Q: What does r2SCAN give for Ag2HgZnBr4 (I-42m)?
A: The cell volume per atom is 30.5 Å3/atom.

Task: estimate the r2SCAN result for V33Cr3B16As6 (C2).
Answer: shear modulus μ 187.4 GPa and E 448 GPa